Simulation summary

[PBEsol] Y2Ga3 [Cmcm, #63]: E_form = -0.7 eV atom⁻¹
[PBEsol] Ta3CrAl2C2 [P3m1, #156]: E_form = -0.5 eV atom⁻¹